Simulation summary

We ran r²SCAN + T-matrix on F on C's site in 4H-SiC in P63mc (4H polytype, hexagonal (h) C site, neutral, 1 unpaired electron, F relaxed off the site) (remark: not checked against measurements; leaves out scattering by the defect's spin or reorientation; rough, as a distortion around the defect is nearly unstable) and found that its phonon frequency at the scattering resonance is 3.8 THz. We ran HSE06 (partly with r²SCAN force constants) + T-matrix on a substitutional Au impurity at the Ga site in hexagonal GaN (charge +1, 3 unpaired electrons) (remark: not checked against measurements; the defect's scattering is probably a little low; a weak resonance can come from the cell's size; leaves out scattering by the defect's spin or reorientation; from a small supercell, whose images affect the defect strongly) and found that its phonon frequency at the scattering resonance is 2.4 THz. We ran PBEsol (partly with r²SCAN force constants) + T-matrix on Mg in an interstitial position in wurtzite AlN (charge +2) (remark: not checked against measurements; the defect's scattering is probably a little low; a weak resonance can come from the cell's size) and found that its phonon frequency at the scattering resonance is 5.5 THz. When Fe in an interstitial position in rhombohedral ZnInGaO₄ in R3m, #160 (ordered model, charge +3, 5 unpaired electrons) is calculated with r²SCAN + T-matrix (remark: not checked against measurements; the defect's scattering is probably a little low; a weak resonance can come from the cell's size; leaves out scattering by the defect's spin or reorientation; the real, disordered material conducts heat much less well), the phonon frequency at the scattering resonance is 1.9 THz.